Calculated properties

Crystal  Functional  Remark  0 K thermochemical limit for the reaction [eV]
gas-phase dissociative ionization e⁻ + YCl2(NEt2) → YCl(NEt2)⁺ (rearranged) + Cl + 2 e⁻  ωB97M-V//ωB97X-D3(BJ)  not checked against measurements  10.89
the gas-phase dissociative ionization e⁻ + TeF6 → TeF5⁺ + F + 2 e⁻  CCSD(T)//ωB97X-D3(BJ)  not checked against measurements  14.99
gas-phase dissociative ionization e⁻ + LaEt3 → LaEt2 + C2H5⁺ + 2 e⁻  ωB97M-V//ωB97X-D3(BJ)  not checked against measurements  10.79
gas-phase ion-pair formation e⁻ + Pt(CO)3(NMe3) → Pt(CO)2(NMe3)⁻ (as loosely held pieces) + CO⁺ + e⁻  r²SCAN-D4//ωB97X-D3(BJ)  not checked against measurements  14.11